Simulation summary

We ran PBE0-D3(BJ)//ωB97X-D3(BJ) on the gas-phase dissociative electron attachment e⁻ + ReO(NMe2) → ReO + NMe2⁻ (remark: not checked against measurements; a ground state's spin is unsure; lacks the spin-orbit correction) and found that its thermochemical threshold energy at 0 K is 3.55 eV.
When the gas-phase dissociative ionization e⁻ + AlMe(iPr) → AlMe⁺ + iPr + 2 e⁻ is calculated with ωB97M-V//ωB97X-D3(BJ) (remark: not checked against measurements), the thermochemical threshold energy at 0 K is 9.03 eV.
We ran r2SCAN-D4//ωB97X-D3(BJ) on the gas-phase dissociative electron attachment e⁻ + SiMe2(NHMe) → SiMe2⁻ + NHMe (remark: not checked against measurements) and found that its thermochemical threshold energy at 0 K is 2.60 eV.
When gas-phase dissociative attachment (e + (CF₃)₂C=CH₂ → F + CF₃C(CF₂)CH₂⁻) (parent molecule: hexafluoroisobutene) is calculated with PBE0-D3(BJ)//ωB97X-D3(BJ) (remark: not checked against measurements), the thermochemical threshold energy at 0 K is 3.60 eV.
We ran ωB97M-V//ωB97X-D3(BJ) on the gas-phase dissociative ionization e⁻ + AlMe2(nBu) → AlMe2 + nBu⁺ (rearranged) + 2 e⁻ (remark: not checked against measurements) and found that its thermochemical threshold energy at 0 K is 10.41 eV.
When the gas-phase dissociative ionization e⁻ + GaBr3(OMe2) → GaBr3⁺ + Me2O + 2 e⁻ is calculated with PBE0-D3(BJ)//ωB97X-D3(BJ) (remark: not checked against measurements), the thermochemical threshold energy at 0 K is 11.13 eV.
When dissociative electron ionisation of an isolated GaH₂(NH₂) molecule into GaH₂⁺, neutral NH₂ and 2 outgoing electrons is calculated with PBE0-D3(BJ)//ωB97X-D3(BJ) (remark: not checked against measurements), the thermochemical threshold energy at 0 K is 10.90 eV.
We ran B2GP-PLYP-D3(BJ)//ωB97X-D3(BJ) on I atom elimination from SiBrI₂ upon gas-phase electron capture to leave the SiBrI⁻ anion (remark: not checked against measurements) and found that its thermochemical threshold energy at 0 K is -0.02 eV.